Simulation summary

Within HSE, a sheet of CrSeI (P21/m) (2 layers) is found to have an ionization potential of 5.9 eV.
Within HSE, a neutral S vacancy (site 3 of 3) in La3CoGaS7 (P63) (24-atom cell) is found to have a computed widest gap near the Fermi level of 1.294 eV, a computed gap between filled and empty levels of 1.294 eV, a net spin moment of the cell of 6 μB and a largest spin moment on one atom of 2.614 μB.